{"compound": "La5Cu2Ga3Al15", "space_group": "I4mm", "method": "DFT (r2SCAN)", "Ga 4s orbital occupancy per atom": 1.0, "occupied Ga 4s band centre relative to EF [eV]": -7.23, "Ga 4p orbital occupancy per atom": 2.3, "occupied Ga 4p band centre relative to EF [eV]": -3.35, "Al 3p orbital occupancy per atom": 2.1, "occupied Al 3p band centre relative to EF [eV]": -3.39}
{"compound": "monoclinic PrSBr", "space_group": "P2₁/c", "method": "r2SCAN+rVV10", "Pr–S nearest-neighbor distance [Å]": 2.82, "Pr–Br nearest-neighbor distance [Å]": 3.02}
{"compound": "monoclinic CsTl₂ScF₆", "space_group": "P2₁/c", "method": "DFT (r2SCAN)", "average net Bader charge per Cs atom [e]": 0.91, "average net Bader charge per Tl atom [e]": 0.87, "average net Bader charge per Sc atom [e]": 2.23, "average net Bader charge per F atom [e]": -0.81}
{"compound": "PuAsN", "space_group": "Cmcm", "method": "DFT (r2SCAN)", "N(EF) including spin-orbit coupling [per eV per atom]": 0.40}